DFT results

- alpha-quartz SiO2 (space group P3221, #154), N_O-V_O: HSE06 E_b for (N_O–V_O)[1-] formed from N_O[1-] + V_O[0] (positive if bound) 0.15 eV
- In0.375Al0.5Ga0.125N/GaN heterojunction, (10−10) orientation, at the in-plane lattice constant of GaN: HSE06+SOC (remark: this method failed a lab check: barrier for holes) valence band offset of In0.375Al0.5Ga0.125N with respect to GaN -0.112 eV
- monoclinic Ag2TeSeS2 (space group Cc, #9): r2SCAN+rVV10 root-mean-square displacement of silver atoms along a at 298 K 0.190 angstrom, rms displacement u_rms of Ag along [010] at T = 298 K 0.187 angstrom, u_rms,∥c(Ag, 298 K) 0.210 angstrom, root-mean-square displacement of tellurium atoms along a at 298 K 0.131 angstrom, rms displacement u_rms of Te along [010] at T = 298 K 0.121 angstrom, u_rms,∥c(Te, 298 K) 0.137 angstrom
- pyrochlore Hg2Ru2O7: r2SCAN+SOC MAE per unit volume -0.13 MJ/m³, magnetic anisotropy energy (MAE) -0.053 meV per magnetic atom
- rhombohedral K3Na3MnCl8 (space group R-3m, #166): r2SCAN+SOC μ_orb of Mn (spins ∥ c) 0.005 μB, m_L(Mn) with spins along the a direction 0.004 μB
- CuAuNb2S4 (space group P-3m1): r2SCAN Au NQCC (absolute value) 538 MHz, highest NQR transition frequency for Au 269 MHz
- orthorhombic Ba3Sr2Ag (space group Immm, #71): r2SCAN free-carrier plasma frequency 1.62 eV, rms band velocity at the Fermi level 2.20 ×10⁵ m/s, product of resistivity and mean free path 49.0 ×10⁻¹⁶ Ω m², lowest plasma frequency ω_p 1.60 eV, ω_p,max 1.65 eV, electrical resistivity times electron mean free path (ρ·λ) for transport along the best axis 44.8 ×10⁻¹⁶ Ω m²
- tetragonal Sc2IrIn8 (space group P4/mmm, #123): r2SCAN EFG V_zz (Ir) 5.65 ×10²¹ V/m², EFG asymmetry parameter η at the Ir site 0.00, Ir NQCC (absolute value) 112 MHz, highest NQR transition frequency for Ir 55.8 MHz
- orthorhombic Co5RhGa6 (space group Cmmm, #65): r2SCAN+SOC MAE per unit volume 0.0095 MJ/m³, magnetic anisotropy energy (MAE) 0.0017 meV per magnetic atom
- orthorhombic YWFe6Co5 (space group Imm2, #44): r2SCAN+SOC MAE per unit volume 1.05 MJ/m³, magnetic anisotropy energy (MAE) 0.10 meV per magnetic atom, μ₀H_K 1.6 T, hardness parameter κ 0.71, upper bound on (BH)_max 513 kJ/m³
- tetragonal CoRh9Ir2 (space group P4/mmm, #123), 193Ir Mössbauer spectroscopy: r2SCAN Ir Mössbauer ΔE_Q -0.09 mm/s
- orthorhombic La11Au4In9 (space group Cmmm, #65): r2SCAN EFG V_zz (Au) 28.3 ×10²¹ V/m², EFG asymmetry parameter η at the Au site 0.28, Au NQCC (absolute value) 374 MHz, highest NQR transition frequency for Au 189 MHz